Computed values

We ran r²SCAN on a V_N–2F complex near the interface of Si3N4 on the polar Al0.25Ga0.75N faces (in Al0.25Ga0.75N, 1.4 Å from the metal-polar Al0.25Ga0.75N(0001)/Si3N4 interface (no. 1)) (remark: one site in one model; one charge is only metastable; the same calculation in HSE06 missed its lab check) and found that its trap energy ET − EV for the +1/0 transition, with respect to the Al0.25Ga0.75N valence band is 2.92 eV. When a Ga dangling bond with three N back-bonds where Mg replaces the Ga, near the SiO2/Al0.25Ga0.75N interface on the polar faces (in Al0.25Ga0.75N, 0.6 Å from the metal-polar Al0.25Ga0.75N(0001)/SiO2 interface (no. 1)) is calculated with HSE (remark: one site in one model; one charge is only metastable; includes a wider rearrangement of the stack; this method missed its lab check), the trap energy ET − EV for the +1/0 transition, with respect to the Al0.25Ga0.75N valence band is -0.05 eV. When Si on Ga's site with added H near the interface of Al2O3 on Al0.25Ga0.75N(0001) (3.4 Å into the Al0.25Ga0.75N from interface 1, the Ga face, (0001), of Al0.25Ga0.75N against Al2O3) is calculated with TASK (remark: one site in one model; the passivant doesn't stay bonded at the defect; the same calculation in HSE06 missed its lab check), the trap energy ET − EV for the +2/0 transition, with respect to the Al0.25Ga0.75N valence band is 2.15 eV.